{"compound": "Cs2AuI", "space_group": "P4/mmm", "method": "BEEF-vdW", "frequency of the lowest Γ-point optical mode (negative values denote imaginary frequencies) [1/cm]": 28.35}